Formula & System & Theory & Remark & Result \\
\hline
isolated Li⁰–K⁰ atom pair & lowest electronic state found, head-on collision, by centre-of-mass energy & scalar-relativistic r2SCAN & not checked against measurements & distance of closest approach (at 1 eV) 2.083 Å; distance of closest approach (at 3 eV) 1.660 Å; distance of closest approach (at 10 eV) 1.266 Å; distance of closest approach (at 30 eV) 0.967 Å; distance of closest approach (at 100 eV) 0.639 Å; distance of closest approach (at 300 eV) 0.4176 Å \\
planar-constrained hexagonal h-AlN with 33.3% of the cations replaced by Ga & stress-free, one quasi-random Al32Ga16N48 cell & HSE06 on r2SCAN+rVV10 geometries & not checked against measurements & highest filled level relative to the wurtzite phase's (aligned at the anions) 1.00 eV; lowest empty level relative to the wurtzite phase's (aligned at the anions) 0.20 eV \\
Ru(0001) with 1.0 F per nm² on its terrace & etch step *RuO2 + *F → RuO2F(g) (the Ru is an adatom, and takes F from the terrace), 1.01 nm² cell & RPBE//r2SCAN+rVV10 & not checked against measurements & reaction energy (to the adsorbed products, before desorption) -0.49 eV \\
B3 aluminum arsenide & Cu dopant on an Al site, charge -2, no free-carrier scattering, 1e20 defects/cm³ & HSE06 (partly with r2SCAN force constants) + T-matrix and Boltzmann transport & the same calculation in r2SCAN missed its lab check on dopants that give free carriers & mean phonon-defect scattering rate from the mass change alone (0.5 THz) 0.0038 ns⁻¹; mean phonon-defect scattering rate from the mass change alone (1 THz) 0.074 ns⁻¹; mean phonon-defect scattering rate from the mass change alone (1.5 THz) 0.53 ns⁻¹; mean phonon-defect scattering rate from the mass change alone (2 THz) 3.3 ns⁻¹; mean phonon-defect scattering rate from the mass change alone (3 THz) 19 ns⁻¹; mean phonon-defect scattering rate from the mass change alone (4 THz) 11 ns⁻¹ \\
dissociative ionization of gaseous SiCl₂(SH) into SiCl(SH) + Cl⁺ + 2 e⁻ by electron impact & - & r2SCAN-D4//ωB97X-D3(BJ) & not checked against measurements & thermochemical threshold energy at 0 K 16.12 eV \\
the gas-phase reaction Ir(EtCp)(cod) + HF → IrF(cod) + EtCpH & cod: 1,5-cyclooctadiene & r2SCAN-D4//PBE0-D3(BJ) & not checked against measurements; the saddle lies below the separated products; the barrier from the reactants' complex may be much higher & activation enthalpy at 298 K (one step, from separated reactants) 64.1 kJ/mol \\
electron-attachment-induced AsH₃ loss from gas-phase AlCl₂(AsH₃) giving AlCl₂⁻ & - & B2GP-PLYP-D3(BJ)//ωB97X-D3(BJ) & not checked against measurements & thermochemical threshold energy at 0 K -1.80 eV \\
O in place of one Ti atom 5.1 Å below the Si/Ti-terminated Ti5Si3(0001) surface & O relaxes off the site & rev-vdW-DF2 & this method missed its lab check on pure metals; metastable, as the impurity lies lower away from the site & substitution energy (O taken from gaseous H2O minus H2, Ti returned to solid Ti) 0.05 eV \\